- In(OSiH3)(g) + e⁻ → In(g) + SiH3O⁻(g): PBE0-D3(BJ)//ωB97X-D3(BJ) (remark: not checked against measurements) 0 K thermochemical threshold energy 1.20 eV
- gas-phase dissociative ionization e⁻ + HfCl4(NMe3) → HfCl4⁺ + NMe3 + 2 e⁻: ωB97M-V//ωB97X-D3(BJ) (remark: not checked against measurements) 0 K thermochemical threshold energy 12.52 eV
- the gas-phase ion-pair formation e⁻ + RhH(PF3) → RhH⁺ + PF3⁻ + e⁻: PBE0-D3(BJ)//ωB97X-D3(BJ) (remark: not checked against measurements) 0 K thermochemical threshold energy 10.77 eV
- gas-phase dissociative electron attachment e⁻ + CH2(SiMe3)2 → CH2SiMe3⁻ + SiMe3, parent molecule: bis(trimethylsilyl)methane: r2SCAN-D4//ωB97X-D3(BJ) (remark: not checked against measurements) 0 K thermochemical threshold energy 2.92 eV
- dissociative attachment process e + Ru(O)H2 → H⁻ + Ru(O)H in the gas phase: CCSD(T)//ωB97X-D3(BJ) (remark: not checked against measurements; some of this molecule's thresholds have a large triples correction) 0 K thermochemical threshold energy 2.06 eV
- gas-phase dissociative ionization e⁻ + Mo(allyl)3 → Mo(allyl)2 + allyl⁺ + 2 e⁻: r2SCAN-D4//ωB97X-D3(BJ) (remark: not checked against measurements; a ground state's spin is unsure) 0 K thermochemical threshold energy 10.76 eV
- gas-phase reaction e + Hf(OH) → Hf⁺ + OH + 2e: B2GP-PLYP-D3(BJ)//ωB97X-D3(BJ) (remark: not checked against measurements; an atom's spin-orbit lowering may be too small) 0 K thermochemical threshold energy 12.17 eV
- the gas-phase ion-pair formation e⁻ + InEt(hmds) → In(hmds)⁻ + C2H5⁺ + e⁻, hmds: bis(trimethylsilyl)amido: B2GP-PLYP-D3(BJ)//ωB97X-D3(BJ) (remark: not checked against measurements) 0 K thermochemical threshold energy 8.22 eV
- gas-phase ion-pair formation e⁻ + C6H5Cl → Ph⁺ + Cl⁻ + e⁻, parent molecule: chlorobenzene: ωB97M-V//ωB97X-D3(BJ) (remark: not checked against measurements) 0 K thermochemical threshold energy 8.70 eV
- gas-phase dissociative ionization e⁻ + BH2(OtBu) → BH(OtBu) + H⁺ + 2 e⁻: B2GP-PLYP-D3(BJ)//ωB97X-D3(BJ) (remark: not checked against measurements) 0 K thermochemical threshold energy 17.89 eV
- the gas-phase dissociative ionization e⁻ + CHF2CN → CHF2⁺ + CN + 2 e⁻, parent molecule: difluoroacetonitrile: B2GP-PLYP-D3(BJ)//ωB97X-D3(BJ) (remark: this method's mean absolute error is over its lab check's limit) 0 K thermochemical threshold energy 13.61 eV
- gas-phase dissociative ionization e⁻ + SiEt(OMe)3 → Si(OMe)3⁺ + C2H5 + 2 e⁻: B2GP-PLYP-D3(BJ)//ωB97X-D3(BJ) (remark: not checked against measurements) 0 K thermochemical threshold energy 9.86 eV